Calculated properties

Crystal & Symmetry & System & Method & Result \\
\hline
KRb₃Li₄Te₄ & I4mm & ε_biax = -1% in the (001) plane & HISS & calculated bandgap 3.4 eV \\
Rh₄Ni₃PtGe₄ & P-43m & at p = 6 GPa & r²SCAN & density of states within about 0.4 eV of the Fermi energy 0.419 states/eV per atom \\